Calculated properties

Compound & Space group & System & Method & Remark & Result \\
\hline
perovskite SrZrO3 with 1 Si for Zr in 8 formula units & - & stress-free, space group R-3, pseudocubic axes a ≤ b ≤ c & LDA & the same calculation in PBEsol on the r2SCAN+rVV10 structure missed its lab check & optical dielectric constant along the a axis 4.62; ε$_{∞}$ (E ∥ b) 4.62; ε^∞_cc 4.62 \\
aqueous oxidation of the Si-Si bond of SiF3-SiH2BH3⁻ (a cluster model of boron-doped silicon) by HO2⁻ & - & 3 more waters included explicitly, 1 mol dm⁻³ etchant, oxidation proceeds stepwise & r2SCAN-D4/SMD//B3LYP-D4 & this method missed its lab check; no saddle was found, so a constrained structure stands in for it; continuum solvation is poor at so high a charge & Gibbs energy of activation Δ‡G for TS1 measured from the isolated reactants (formation of the Si-O bond, 25 °C) 25.5 kJ/mol \\
zinc-blende AlN co-doped with 2.08% Ca on the cation sublattice and 2.08% O on the anion sublattice & - & zero pressure, one Al$_{47}$CaN$_{47}$O SQS & HSE06 on r2SCAN+rVV10 geometries & this method missed its lab check & calculated energy gap (counting any defect levels) 4.02 eV \\
amorphous In-Ga oxide (In:Ga = 2:1) & - & O atom (bonded to 2 In and 1 Ga at 1.82 to 2.35 Å), defect-free, quenched sample 8 & r2SCAN with semicore states & such values missed their lab check; a learned potential made the glass & ¹⁷O QCC (C_Q) -3.73 MHz \\
amorphous InGaZnO_x (In/Ga/Zn molar ratio 10/1/1) & - & O atom (bonded to 2 In and 1 Ga; 2.85 Å from the defect) at an O vacancy with one H 3.3 Å away (charge -1; as H on metal; the missing O was bonded to 2 Ga and 1 Zn; the metals nearest to the vacant site are Ga at 1.6 Å, In at 2.0 Å, Ga at 2.2 Å, Zn at 3.3 Å and In at 3.7 Å) & r2SCAN & not checked against measurements; a learned potential made the glass; it may ionize in a larger cell; metals trap two of the electrons, and in HSE06 such forms are almost never as stable as charge +1; includes a lasting rearrangement of the glass; without the cell's charged background, about 0.2 eV higher per unit of positive charge; with the core hole its sign may differ & O 1s binding energy shift in the initial-state approximation, relative to the O mean in the pristine film -0.09 eV; initial-state O 1s core-level binding energy shift relative to the same atom in the defect-free structure -0.06 eV \\
TiAl$_{3}$ & I4/mmm & Be$_{Ti}$, chemical-potential range limited by precipitation of the pure elements or by vacancies forming spontaneously, without other compounds as competing phases & RPBE on r2SCAN geometries & not checked against measurements & heat of solution of bulk beryllium at the Ti-rich limit 2.88 eV; heat of solution of bulk beryllium at the Al-rich limit 1.33 eV \\
wurtzite GaN & P63mc & B on Ga's site next to Mn on Ga's site, charge +1, spin 3/2, about C1 symmetry, nucleus: N with 1 Mn at 1.88 Å and 3 Ga at 2.00 to 2.01 Å, 1.88 Å from the atom with the most spin & HSE06 & - & net p-electron spin within the atom's projector augmented-wave sphere -0.092 electrons \\
Ti$_{5}$Si$_{3}$ & P6$_{3}$/mcm & H$_{i}$ diffusion, tunneling neglected, along the fastest direction [001] & r2SCAN + harmonic transition-state theory & not checked against measurements & log₁₀[D(100 °C)/(m² s⁻¹)] -12.4; log₁₀[D(400 °C)/(m² s⁻¹)] -9.7; log₁₀[D(800 °C)/(m² s⁻¹)] -8.4; diffusion E$_{a}$ (local Arrhenius slope, 400 °C) 0.45 eV; log10 of the diffusion pre-exponential factor D$_{0}$ (m²/s) at 400 °C -6.3 \\
clean monoclinic ZrO$_{2}$($\bar{1}$11) surface & - & C atom (bonded to 2 C and F) of intact adsorbed hexafluorobutadiene, adsorbed at an areal density of 0.75/nm² & r2SCAN on r2SCAN+rVV10 geometries & at best metastable, as a reacted form is lower & atoms-in-molecules (AIM) charge on C in the ground state 0.65 e; q$_{Bader}$(C) with the core hole (hole charge included) -0.64 e; extra electrons in the adsorbate's Bader volumes with the core hole relative to the ground state (overestimate of charge transfer) 0.22 \\
the gas-phase protolysis RuO(NH2)F3 + NH3 → RuO(NH2)2F2 + HF & - & - & ωB97M-V//ωB97X-D3(BJ) & this method missed its lab check on transition metals' reaction enthalpies & 298 K reaction enthalpy -37.5 kJ/mol; ΔG$_{rxn}$ (100 °C, 1 bar) -30.5 kJ/mol; ΔG$_{rxn}$ (200 °C, 1 bar) -29.0 kJ/mol; ΔG$_{rxn}$ (300 °C, 1 bar) -27.7 kJ/mol; ΔG$_{rxn}$ (400 °C, 1 bar) -26.6 kJ/mol \\
amorphous InGaZnO_x (In/Ga/Zn molar ratio 1/3/6) & - & Zn atom (neighbours O at 1.98, 2.00 and 2.05 Å; H at 1.62 Å; nearest metal Zn at 3.00 Å; 1.62 Å from the defect) at an O vacancy with one H 2.9 Å away (charge -1; as H on metal; the missing O was bonded to 1 Ga and 2 Zn; the metals nearest to the vacant site are Ga at 1.5 Å, Zn at 1.7 Å, Zn at 1.8 Å, Zn at 2.7 Å and Ga at 3.3 Å) & HSE06 ΔSCF on r2SCAN geometries & not checked against measurements; a learned potential made the glass; metals trap two of the electrons, and in HSE06 such forms are almost never as stable as charge +1; without the cell's charged background, about 0.2 eV higher per unit of positive charge & Zn 2p binding energy relative to the average for zinc in the defect-free film -0.03 eV \\
wurtzite GaN with Ca on 16.7% of the cation sites and Zr on 16.7% of the cation sites & - & (0001) film at 0% biaxial strain, one quasi-random Ga32Ca8Zr8N48 cell & PBEsol & not checked against measurements & unit-cell parameter a 3.356 Å; lattice parameter c 5.292 Å \\